Calculated properties

Calculations on N on O's site next to N on O's site in hexagonal La2O3 [P-3m1] (charge +2, spin 1, on the O site with 6 La at a mean 2.73 Å and the O site with 4 La at a mean 2.39 Å, about Cs symmetry, nucleus: La with 6 O at 2.31 to 2.75 Å and 1 N at 2.70 Å, 2.7 Å from the atom with the most spin) with HSE (remark: the isotropic part lacks core polarization) yield a ¹³⁹La isotropic hyperfine coupling constant of 31.5 MHz and an anisotropic HF constant b of ¹³⁹La (defined by A∥ = a + 2b) of 7.09 MHz.
With PBEsol on HSE06 geometries, we obtain for La on Zr's site next to Ti on Hf's site in HfZrO4 [Pc] (polar orthorhombic phase, Hf and Zr in alternate (001) planes, charge 0, spin 1/2, about C1 symmetry, nucleus: La with 8 O at 2.31 to 2.82 Å, part of the defect, 4.44 Å from the atom with the most spin) (remark: a lower, rearranged state exists; the isotropic part lacks core polarization) a ¹³⁹La isotropic hyperfine coupling constant of 43.2 MHz and an anisotropic HF constant b of ¹³⁹La (defined by A∥ = a + 2b) of 30.7 MHz.